When cubic Au₇Pb in Fm3̄m is calculated with r2SCAN, the volume is 18.8 Å³/atom.